With ωB97M-V//ωB97X-D3(BJ), we obtain for the gas-phase dissociation InMe2(SH)⁺ → InMe2⁺ + SH (remark: not checked against measurements) a dissociation energy (T = 0 K) of 0.64 eV. Calculations on the gas-phase dissociation AlMe2(OSiMe3)⁻ → AlMe2⁻ + OSiMe3 with ωB97M-V//ωB97X-D3(BJ) (remark: not checked against measurements; the ion is at best metastable) yield a dissociation energy (T = 0 K) of 4.90 eV. With ωB97M-V//ωB97X-D3(BJ), we obtain for the dissociation of gaseous IrClBr3⁺ into IrClBr2 and Br⁺ (remark: not checked against measurements) a dissociation energy (T = 0 K) of 4.31 eV. Calculations on the gas-phase dissociation Ru(CO)4(OH2)⁻ (in loosely held pieces) → Ru(CO)4⁻ + H2O with ωB97M-V//ωB97X-D3(BJ) (remark: not checked against measurements) yield a dissociation energy (T = 0 K) of 0.32 eV. Calculations on the gas-phase dissociation Zr(NEtMe)3⁻ → Zr(NEtMe)2⁻ + NEtMe with ωB97M-V//ωB97X-D3(BJ) (remark: not checked against measurements; more diffuse functions might bind the anion more) yield a dissociation energy (T = 0 K) of 3.54 eV. With ωB97M-V//ωB97X-D3(BJ), we obtain for the gas-phase dissociation GaH2(NiPr2)⁺ → GaH2 + NiPr2⁺ (rearranged) (remark: not checked against measurements) a dissociation energy (T = 0 K) of 1.03 eV. With ωB97M-V//ωB97X-D3(BJ), we obtain for the gas-phase dissociation Ru(CO)4(CNMe)⁻ (in loosely held pieces) → Ru(CO)4 + CNMe⁻ (as loosely held pieces) (CNMe: methyl isocyanide) (remark: not checked against measurements) a dissociation energy (T = 0 K) of 2.34 eV. With ωB97M-V//ωB97X-D3(BJ), we obtain for the gas-phase dissociation LaCl2(NHMe)⁺ → LaCl2⁺ + NHMe (remark: not checked against measurements) a dissociation energy (T = 0 K) of 1.86 eV. Calculations on the gas-phase reaction SnF3(OH)⁻ → SnF2(OH) + F⁻ with ωB97M-V//ωB97X-D3(BJ) (remark: not checked against measurements) yield a dissociation energy (T = 0 K) of 3.37 eV. Calculations on the gas-phase dissociation SiCpMe2⁺ → SiMe2 + Cp⁺ with ωB97M-V//ωB97X-D3(BJ) (remark: not checked against measurements) yield a dissociation energy (T = 0 K) of 4.82 eV. With ωB97M-V//ωB97X-D3(BJ), we obtain for the gas-phase dissociation CH2tBu⁺ (rearranged) → tBu + CH2⁺ (parent molecule: neopentyl radical) (remark: not checked against measurements) a dissociation energy (T = 0 K) of 7.94 eV. Calculations on the dissociation of TiCl⁻ into Ti and Cl⁻ in the gas phase with ωB97M-V//ωB97X-D3(BJ) (remark: not checked against measurements; a ground state's spin is unsure) yield a dissociation energy (T = 0 K) of 1.91 eV. With ωB97M-V//ωB97X-D3(BJ), we obtain for the gas-phase fragmentation of the rearranged NbI5⁺ cation to NbI4⁺ and atomic iodine (remark: not checked against measurements) a dissociation energy (T = 0 K) of 0.28 eV. With ωB97M-V//ωB97X-D3(BJ), we obtain for the gas-phase dissociation SeH(SiMe3)⁻ (in loosely held pieces) → Se(SiMe3)⁻ + H (remark: not checked against measurements; the ion is at best metastable) a dissociation energy (T = 0 K) of 0.26 eV. With ωB97M-V//ωB97X-D3(BJ), we obtain for Ru(OH)⁺(g) → Ru(g) + OH⁺(g) (remark: not checked against measurements; an atom's spin-orbit lowering may be too small) a dissociation energy (T = 0 K) of 8.74 eV. Calculations on the gas-phase dissociation MnH(CO)4⁻ → MnH(CO)3⁻ + CO with ωB97M-V//ωB97X-D3(BJ) (remark: not checked against measurements; the double hybrid and the other functionals disagree; far from the other functionals; spin-contaminated) yield a dissociation energy (T = 0 K) of 1.83 eV. Calculations on the gas-phase reaction CaCl2⁻ → CaCl + Cl⁻ with ωB97M-V//ωB97X-D3(BJ) (remark: not checked against measurements) yield a dissociation energy (T = 0 K) of 2.36 eV. Calculations on the dissociation of gaseous ZrH2Cl⁺ into ZrH2 and Cl⁺ with ωB97M-V//ωB97X-D3(BJ) (remark: not checked against measurements) yield a dissociation energy (T = 0 K) of 10.85 eV. Calculations on the gas-phase dissociation CHF=CH⁻ → C2HF + H⁻ (parent molecule: 2-fluorovinyl radical) with ωB97M-V//ωB97X-D3(BJ) (remark: not checked against measurements) yield a dissociation energy (T = 0 K) of 2.86 eV. With ωB97M-V//ωB97X-D3(BJ), we obtain for the gas-phase dissociation GeCl(OH)3⁻ → Ge(OH)3 + Cl⁻ (remark: not checked against measurements) a dissociation energy (T = 0 K) of 1.39 eV. With ωB97M-V//ωB97X-D3(BJ), we obtain for the gas-phase dissociation SiH2(C2H4)⁺ → SiH2⁺ + C2H4 (remark: not checked against measurements) a dissociation energy (T = 0 K) of 2.53 eV. With ωB97M-V//ωB97X-D3(BJ), we obtain for the gas-phase dissociation InMe2(NSi2H6)⁻ → InMe(NSi2H6)⁻ + CH3 (remark: not checked against measurements) a dissociation energy (T = 0 K) of 1.43 eV. With ωB97M-V//ωB97X-D3(BJ), we obtain for the gas-phase dissociation AlCl3(NCMe)⁺ → AlCl3 + MeCN⁺ (NCMe: acetonitrile) (remark: not checked against measurements) a dissociation energy (T = 0 K) of 3.20 eV. Calculations on bond cleavage in gaseous PF2Br⁻ yielding PFBr⁻ and a neutral F atom with ωB97M-V//ωB97X-D3(BJ) (remark: not checked against measurements) yield a dissociation energy (T = 0 K) of 4.81 eV.